Simulation summary

r²SCAN-L run on Ta4Mo3 (#166) finished: electronic density of states near the Fermi level (within about 0.2 eV) = 0.786 states/eV per atom